GGA-PBEsol run on BaPbTi2O6 (Fm-3m) (remark: doubtful) finished: mean electron effective mass = 0.60 electron masses
r²SCAN run on monoclinic ordered Ga0.25Al0.75Sb (Cc, monoclinic) finished: mean distance from the Sb site to its 4 nearest neighbours = 2.673 Å
GGA-PBEsol run on hexagonal Fe2Se3O9 (P63/m, hexagonal), +3% uniaxial strain along [0001], other dimensions held (remark: not the ground state) finished: largest spin moment on one atom = 3.934 μB, energy relative to the unstrained cell = 3.086 meV/atom, uniaxial stress, positive in tension = 2.762 GPa
PET-OMat-S (machine-learned potential) run on hexagonal Pd2Ge (P63/mmc, hexagonal), at 7.5 GPa finished: volume = 14.6 Å³ per atom